Computed values

Formula, Symmetry, System, Functional, Result
α-Al2O3, R-3c, "Mg on Al's site next to N on O's site, charge +3, spin 1/2, about C1 symmetry", r2SCAN on HSE06 geometries, summed spin population Σρ(Al) 0.03 electrons; summed spin population Σρ(Mg) 0.01 electrons; summed spin population Σρ(N) 0.64 electrons; summed spin population Σρ(O) 0.33 electrons
aluminum nitride (AlN), -, "defect pair of C replacing N and Hf replacing Al, charge -1, spin 1/2, about Cs symmetry", PBEsol on HSE06 geometries, summed spin population Σρ(Al) 0.42 electrons; summed spin population Σρ(C) 0.02 electrons; summed spin population Σρ(Hf) 0.22 electrons; summed spin population Σρ(N) 0.35 electrons